* gaseous LaBr3, name: lanthanum tribromide: ωB97M-V//ωB97X-D3(BJ) (remark: not checked against measurements) adiabatic ionization energy 9.47 eV, vertical electron affinity 1.43 eV, adiabatic electron affinity 1.57 eV, anion vertical detachment energy 1.65 eV
* gaseous Htfac, name: trifluoroacetylacetone (enol): r2SCAN-D4//ωB97X-D3(BJ) (remark: not checked against measurements) adiabatic ionization energy (the cation is rearranged) 9.23 eV, vertical electron affinity 0.33 eV, anion vertical detachment energy 1.23 eV